First-principles data

compound & system & functional & remark & result \\
\hline
clean TiN(100) & reaction MoCl5 → MoCl4* + Cl* at a full inhibitor layer of diethyl disulfide (bound by Et2S2 → 2 C2H5S*; 2.8 per nm²), A = 1.78 nm², P = 10 Pa & transition-state theory on optB88-vdW//r2SCAN+rVV10 & not checked against measurements; from a constrained structure, not a true saddle; other bonds change too; the top may be a constrained point on the way into the layer; with estimated vibrations & log10(k_rev/s⁻¹) at 400 °C 6.9 \\
wurtzite-type CoO(0001) surface with a bridging OH coverage of 5.7 nm⁻² (model of the native oxide of Co) & reaction Ru(tmm)(CO)3 → Ru(tmm)(CO)2* + CO (Ru(tmm)(CO)3 = tricarbonyl(trimethylenemethane)ruthenium) at a full inhibitor layer of aniline (bound by aniline + OH* → C6H6N* + H2O; 3.6 per nm²), A = 1.40 nm², P = 10 Pa & transition-state theory on HSE06-D3(BJ)//r2SCAN+rVV10 & not checked against measurements; from a constrained structure, not a true saddle; with estimated vibrations & log10 of the site-normalized net reaction rate in s⁻¹ at 150 °C, with competing channels neglected -24.1; log10 of the site-normalized net reaction rate in s⁻¹ at 250 °C, with competing channels neglected -19.6; log10 of the site-normalized net reaction rate in s⁻¹ at 350 °C, with competing channels neglected -16.6 \\
amorphous HfO2 with 6.7 OH per nm² & H2O adsorbed on a full inhibitor layer of CF3COOH (bound by CF3COOH + OH* → C2O2F3* + H2O; 4.2 per nm²), 1.19 nm² cell & r2SCAN+rVV10 & one patch of a glass that a learned potential made & harmonic adsorption entropy at 250 °C and 1 bar -155 J/(mol K) \\
a-SiO2 with an OH site density of 4.1 sites/nm² & Si(NCO)4 adsorbed on a full inhibitor layer of (dimethylamino)trimethylsilane (bound by SiMe3(NMe2) + H* → SiC3H9* + C2H7N; 2.8 per nm²), 1.45 nm² periodic slab model & ωB97M-V//r2SCAN+rVV10 & not checked against measurements; one patch of a glass that a learned potential made; the slab has a lower form & adsorption energy for molecular (undissociated) adsorption, negative if favourable -0.87 eV \\
Mo native oxide, modeled as a-MoO3 with 4.1 OH/nm² & reaction O-H* + Ru(cymene)(chd) → O-Ru(cymene)(chd·H)* (Ru(cymene)(chd) = (1,3-cyclohexadiene)(p-cymene)ruthenium), 1.46 nm² periodic slab model & HSE06-D3(BJ)//r2SCAN+rVV10 & not checked against measurements; one patch of a glass that a learned potential made & reaction energy from the separated reactants to the adsorbed products, with the surface annealed -1.25 eV \\
native-oxide model for ruthenium consisting of a disordered RuO2 layer on Ru(0001) with 3.8 OH per square nanometre & reaction Mo(NtBu)2(NMe2)2 → C12H29MoN4* + H* (by C-H scission; Mo(NtBu)2(NMe2)2 = bis(tert-butylimido)bis(dimethylamido)molybdenum), 1.57 nm² periodic slab model & r2SCAN+rVV10 & one patch of a glass that a learned potential made & Bader charge of the reacting Ru atom at the transition state 1.21 e; Bader charge of the reacting C atom at the transition state 0.64 e; Bader charge of the reacting H atom at the transition state -0.08 e \\
amorphous Ta2O5 with 4.7 OH per nm² & reaction O-H* + MoCp2H2 → O-MoH(C5H5)2* + H2 (MoCp2H2 = bis(cyclopentadienyl)dihydridomolybdenum), 1.27 nm² cell, gas at 10 Pa & transition-state theory on ωB97M-V//r2SCAN+rVV10 & r2SCAN+rVV10 missed its lab check on sticking probabilities; a lower path may exist; a structure isn't fully relaxed; one patch of a glass that a learned potential made; the slab has a lower form & Arrhenius activation energy of the surface reaction starting from the adsorbed state at 250 °C 1.52 eV; base-10 logarithm of the unimolecular rate constant from the adsorbed state in s⁻¹ at 250 °C -1.8; log10(k_rev/s⁻¹) at 250 °C -0.9; base-10 logarithm of the reactive sticking coefficient, 250 °C -6.2 \\
bare Ru(0001) & trihydrido(trimethylamine)aluminium adsorbed on a full inhibitor layer of (dimethylamino)trimethylsilane (bound by SiMe3(NMe2) → SiC5H14N* + ½ H2; 1.9 per nm²), less one molecule per cell,, 1.57 nm² cell & rev-vdW-DF2//r2SCAN+rVV10 & not checked against measurements & adsorption energy for molecular (undissociated) adsorption, negative if favourable -3.40 eV \\
β-Si3N4(0001) with a mixed termination of Si-H at 6.0 nm⁻² and NH at 6.0 nm⁻² & tetrakis(dimethylamido)hafnium adsorbed, A = 1.50 nm², P = 10 Pa & transition-state theory on r2SCAN+rVV10 & not checked against measurements & log10 θ_mol,eq (fractional, non-reactive) at 250 °C -9.8 \\
clean molybdenum (110) surface & reaction ZnEt2 → C4H9Zn* + H* (by C-H scission; ZnEt2 = diethylzinc) at a full inhibitor layer of butanethiol (bound by BuSH → C4H9S* + ½ H2; 5.9 per nm²), 1.54 nm² periodic slab model & r2SCAN+rVV10 & not checked against measurements; other bonds change too; the inhibitors move aside, over an unknown barrier & adsorbed-product state energy with respect to the isolated reactants 0.13 eV \\
clean tungsten (110) surface & H2O adsorbed on a full inhibitor layer of (diethylamino)trimethylsilane (bound by SiMe3(NEt2) → SiC7H18N* + ½ H2; 2.0 per nm²), 1.48 nm² periodic slab model & optB88-vdW//r2SCAN+rVV10 & r2SCAN+rVV10 missed its lab check on layers' densities and losses & adsorption energy for molecular (undissociated) adsorption, negative if favourable -0.25 eV \\
clean NiAl(110) & tetrakis(tert-butoxo)hafnium adsorbed, A = 0.92 nm², P = 10 Pa & transition-state theory on r2SCAN+rVV10 & not checked against measurements; crowded by its periodic images & log10 θ_mol,eq (fractional, non-reactive) at 250 °C -2.1 \\
bare cubic TaN(100), distorted & reaction Ru(EtCp)(dmpd) → C14H19Ru* + H* (by C-H scission, on the surface's metal atoms; Ru(EtCp)(dmpd) = (2,4-dimethylpentadienyl)(ethylcyclopentadienyl)ruthenium), 1.54 nm² cell, gas at 10 Pa & transition-state theory on rev-vdW-DF2//r2SCAN+rVV10 & this method missed its lab check on sticking probabilities; a higher saddle may lie on the way; a structure isn't fully relaxed; assumes that the H is carried off; crowded by its periodic images; its electronic state is in doubt; other bonds change too; the adsorbed molecule has a nearly broken bond; the ideal slab's distortion is peculiar to this cell & log10 of the site-normalized net reaction rate in s⁻¹ at 150 °C, with competing channels neglected -3.5; log10 of the site-normalized net reaction rate in s⁻¹ at 250 °C, with competing channels neglected -0.1; log10 of the site-normalized net reaction rate in s⁻¹ at 350 °C, with competing channels neglected 2.3; log10 of the site-normalized net reaction rate in s⁻¹ at 450 °C, with competing channels neglected 3.7 \\
clean copper (111) surface & dicarbonyl(cyclopentadienyl)cobalt adsorbed on a full inhibitor layer of acetylacetone (enol) (bound by Hacac → C5H7O2* + ½ H2; 2.7 per nm²), 1.48 nm² periodic slab model & r2SCAN+rVV10 & not checked against measurements; the inhibitors move aside, over an unknown barrier & adsorption energy for molecular (undissociated) adsorption, negative if favourable -0.75 eV \\
4H-SiC(0001), with one H on each top Si atom & reaction Si-H* + Hf(NEtMe)4 → Si-NEtMe* + HfH(NEtMe)3 (Hf(NEtMe)4 = tetrakis(ethylmethylamido)hafnium), 1.56 nm² cell & ωB97M-V//r2SCAN+rVV10 & not checked against measurements; on the hexagonally stacked one of this polytype's two terraces & ΔEr for non-interacting reactants going to non-interacting products 0.69 eV \\
Si(100)-(2×1) with one Si–NH2 and one Si–H per dimer and all Si–NH2 sites along the same edge of the row & reaction Si-H* + HfCp(NMe2)3 → Si-Hf(C5H5)(NMe2)2* + HNMe2 (HfCp(NMe2)3 = (cyclopentadienyl)tris(dimethylamido)hafnium), 1.18 nm² periodic slab model & r2SCAN+rVV10 & - & H–N separation at the saddle point for the bond that forms 1.33 Å; Hf–Si separation at the saddle point for the bond that forms 4.62 Å; Si–H separation at the saddle point for the bond that breaks 1.85 Å; TS imaginary frequency (lower bound) 989 1/cm \\